Computed values

Formula	Case	Method	Remark	Core-level O 1s binding energy (from the vacuum level of the adsorbate-free surface, calibrated to one measured line) [eV]	Core-level O 1s binding-energy shift (relative to the substrate's own line) [eV]
(101) surface of α-cristobalite SiO2 with a single-silanol density of 4.9 nm⁻²	surface O atom (bonded to H and Si, and to Al of the adsorbate; 0.1 Å below the adsorbate-free surface's top heavy atom) beside the adsorbed product of the step O-AlMe(OiPr)* + O3 → O-AlMe(OCMe2-OOOH)* (earlier: AlMe2(OiPr) monomer binds at O-H and loses Me as CH4), surface coverage 0.61 nm⁻²	HSE06 ΔSCF on r2SCAN+rVV10 geometries	its lab check passed, but had no case like this; the product may have lower forms	539.90	1.95